DFT results

1. amorphous InGaZnO4 with 6.9 OH per nm², surface Ga atom (bonded to 4 O, and to O of the adsorbate; 2.3 Å below the adsorbate-free surface's top heavy atom) beside intact adsorbed iPrOH, coverage 0.86 per nm²: r²SCAN ΔSCF on r²SCAN+rVV10 geometries (remark: its lab check passed, but had no case like this; one small patch, and a learned potential made the glass; the surface is metastable, as it has a lower form) binding energy offset of the gallium 2p3/2 photoemission peak from the substrate's own peak 0.53 eV, initial-state contribution to the Ga 2p3/2 core-level shift relative to the substrate peak 0.29 eV, Ga 2p3/2 core-level shift from the substrate line (final-state part only) 0.24 eV
2. bare GaN (10-10) substrate, surface Ga atom (bonded to 3 N; 0.3 Å below the surface's top heavy atom; one of 6 alike): HSE06 ΔSCF on r²SCAN+rVV10 geometries (remark: its lab check passed, but had no case like this) binding energy offset of the gallium 2p3/2 photoemission peak from the substrate's own peak 0.76 eV